Computed values

## gaseous ZnEt(NEt2), name: (diethylamido)(ethyl)zinc
binary-encounter-Bethe (BEB) theory on Hartree-Fock orbitals with an ωB97M-V threshold results
remark: this method missed its lab check
maximum total electron ionization cross section σ_max: 21.5 Å²

## freestanding (110)-oriented film of TiO2 in the α-PbO2 structure (Pbcn, 4 cation layers thick), indexed with a = 4.5 Å, b = 5.5 Å, c = 4.9 Å, coverage of 3 H2O per 35 Å² on each surface
r2SCAN+rVV10 results
remark: not checked against measurements; some molecules are loosely bound and turn easily; sensitive to the arrangement of H
cation sublattice layer spacing L1–L2 (L1 at the face with the higher vacuum level E_vac): 3.497 angstrom
cation sublattice layer spacing L2–L3 (L1 at the face with the higher vacuum level E_vac): 3.500 angstrom
cation sublattice layer spacing L3–L4 (L1 at the face with the higher vacuum level E_vac): 3.501 angstrom